r²SCAN+D3(BJ)-ATM+SOC run on CuAlGe (space group No. 216), (110) surface plane, d_slab = 6.1 Å finished: electronic DOS in a window of about ±0.2 eV centered on the Fermi energy = 0.430 states/eV per atom
DFT (PBEsol) run on RuIr3 (space group P4/mmm), (110) surface, 9.5 Å film (remark: doubtful) finished: electronic DOS in a window of about ±0.2 eV centered on the Fermi energy = 0.988 states/eV per atom
r²SCAN+SOC run on TiSbTe (space group No. 71), (001) surface plane, d_slab = 12.9 Å finished: electronic DOS in a window of about ±0.2 eV centered on the Fermi energy = 0.620 states/eV per atom
hybrid DFT (HSE06) run on Hf2Pd3Ag (space group No. 99) finished: electronic DOS in a window of about ±0.2 eV centered on the Fermi energy = 0.277 states/eV per atom
vdW-DF-cx run on La4AgAl (space group P4/mmm), (110) surface, 8.2 Å film finished: electronic DOS in a window of about ±0.2 eV centered on the Fermi energy = 1.293 states/eV per atom
DFT (LDA) run on MgLaGa2Al (space group No. 119), (100) surface plane, d_slab = 10.8 Å (remark: doubtful) finished: electronic DOS in a window of about ±0.2 eV centered on the Fermi energy = 0.393 states/eV per atom
HSE06+D3(BJ) run on MoReS3Se (space group No. 10), nanosheet, 4-layer finished: electronic DOS in a window of about ±0.2 eV centered on the Fermi energy = 0.396 states/eV per atom
DFT (PBEsol) run on Ca2NiCuSn4 (space group No. 38) finished: electronic DOS in a window of about ±0.2 eV centered on the Fermi energy = 0.376 states/eV per atom
DFT (PBEsol) run on RhIn2 (space group No. 225), (111) surface plane, d_slab = 7.2 Å finished: electronic DOS in a window of about ±0.2 eV centered on the Fermi energy = 0.640 states/eV per atom
DFT (PBEsol) run on Fe2PdNi6 (space group No. 12), (001) surface plane, d_slab = 7.1 Å finished: electronic DOS in a window of about ±0.2 eV centered on the Fermi energy = 1.354 states/eV per atom, spin polarization near the Fermi level = -72.60 %, largest atomic spin magnetic moment = 2.849 Bohr magnetons
DFT (PBEsol) run on Rh3GeBi2 (space group No. 36), (100) surface plane, d_slab = 17.4 Å finished: electronic DOS in a window of about ±0.2 eV centered on the Fermi energy = 0.635 states/eV per atom
rev-vdW-DF2 run on Fe2Pd6Ag, (001) thin film, thickness: approx. 8 Å, indexing: ordered cell finished: electronic DOS in a window of about ±0.2 eV centered on the Fermi energy = 0.778 states/eV per atom, spin polarization near the Fermi level = -61.30 %, largest atomic spin magnetic moment = 3.317 Bohr magnetons
DFT (LDA) run on AlB2 (space group No. 191), (10-11) surface plane, d_slab = 18.3 Å finished: electronic DOS in a window of about ±0.2 eV centered on the Fermi energy = 0.098 states/eV per atom
vdW-DF2 run on Ag2Cu3Al2 (space group No. 12), (001) surface plane, d_slab = 13.8 Å finished: electronic DOS in a window of about ±0.2 eV centered on the Fermi energy = 0.273 states/eV per atom
optPBE-vdW run on Zr3Co2Cu (space group No. 123) finished: electronic DOS in a window of about ±0.2 eV centered on the Fermi energy = 1.036 states/eV per atom
DFT (LDA) run on BaCu2Al (space group No. 166) finished: electronic DOS in a window of about ±0.2 eV centered on the Fermi energy = 0.516 states/eV per atom, avg. Fermi velocity vF = 5.719 10⁵ m/s
hybrid DFT (HSE06) run on YFe2Ge2 (space group No. 139), (100) surface plane, d_slab = 7.9 Å finished: electronic DOS in a window of about ±0.2 eV centered on the Fermi energy = 0.274 states/eV per atom, spin polarization near the Fermi level = 32.14 %, largest atomic spin magnetic moment = 2.795 Bohr magnetons
DFT (LDA) run on Au3Ag2In2 (space group No. 12) finished: electronic DOS in a window of about ±0.2 eV centered on the Fermi energy = 0.313 states/eV per atom
DFT (r2SCAN) run on Zr3C (space group No. 166), (11-20) surface plane, d_slab = 8.1 Å finished: electronic DOS in a window of about ±0.2 eV centered on the Fermi energy = 1.057 states/eV per atom
hybrid DFT (HSE06) run on Mg2Y2Cu (space group No. 72), (110) surface plane, d_slab = 11.5 Å finished: electronic DOS in a window of about ±0.2 eV centered on the Fermi energy = 0.767 states/eV per atom
r²SCAN+SOC run on HfAlC2 (space group No. 123) finished: electronic DOS in a window of about ±0.2 eV centered on the Fermi energy = 0.576 states/eV per atom, avg. Fermi velocity vF = 4.484 10⁵ m/s
hybrid DFT (HSE06) run on AgCu6 (space group R-3) finished: electronic DOS in a window of about ±0.2 eV centered on the Fermi energy = 0.235 states/eV per atom
DFT (r2SCAN) run on PdNiCu (space group No. 107), (110) surface plane, d_slab = 9.4 Å finished: electronic DOS in a window of about ±0.2 eV centered on the Fermi energy = 0.915 states/eV per atom, spin polarization near the Fermi level = -67.05 %, largest atomic spin magnetic moment = 1.063 Bohr magnetons
DFT (LDA) run on ZrAu (space group P4/nmm) finished: electronic DOS in a window of about ±0.2 eV centered on the Fermi energy = 0.554 states/eV per atom, avg. Fermi velocity vF = 4.911 10⁵ m/s